DFT results

We ran r2SCAN+U on the (110) surface of Cu2Ti6O13 in C2/m (on: cation) and found that its adsorption energy E$_{ads}$ of CO on a surface metal or metalloid cation is -0.59 eV, its adsorption energy E$_{ads}$ of H$_2$O on a surface metal or metalloid cation is -0.94 eV and its ΔΔE_ads(CO − H$_2$O) at a metal/metalloid ion site is 0.35 eV.

We ran r2SCAN+rVV10 on the (100) surface of RaBa(O2)2 in C2/m and found that its electron affinity (semilocal DFT) is 1.76 eV and its ionization potential (semilocal DFT) is 4.56 eV.

We ran r²SCAN on the (116) surface plane of PdAu$_6$Cd in I4/mmm, tetragonal and found that its work function φ is 4.93 eV.

We ran the study of a defect in HSE06 (with r2SCAN's lattice and size correction) on interstitial H in SiB3 in Imma and found that its E$_C$ − E$_D$ (HSE06) is 0.57 eV and its HSE06 depth of the defect's deepest level from the nearer band edge is 0.57 eV.

We ran r²SCAN on GeSiO$_4$ in Cmmm, orthorhombic and found that its mean atomic volume is 8.5 Å3/atom.

When a neutral V$_{\mathrm{O}}$ center in RbBa$_3$Sr$_4$Ir$_4$Ta$_4$O$_{24}$ in P-43m, cubic is calculated with r²SCAN, the vacancy-induced change in total magnetic moment is 1.14 Bohr magnetons.

When SnB$_6$ in R-3m, rhombohedral is calculated with r²SCAN, the theoretical density is 3.62 g/cm^3, the ΔE vs. competing phases is 207 meV/atom and the E$_{coh}$ is 5.57 eV per atom.

When the (10-17) surface plane of Fe$_4$CoGa$_2$ in R-3m, rhombohedral is calculated with r²SCAN, the surface energy is 1.85 J/m².